Q: What does DFT (r2SCAN) give for F-43m ZnTe containing 5.6×10²⁰ cm⁻³ of Li_Zn defects (3.12% of Zn sites) (neutral dopant in a periodic supercell, lattice parameters fixed at undoped r2SCAN+rVV10 values, -43m site symmetry) (remark: not checked against measurements)?
A: The mean Li nearest-neighbour bond length is 2.651 angstrom, the off-site displacement of the lithium atom is 0.00 angstrom and the average bond length of the replaced host atom before doping is 2.633 angstrom.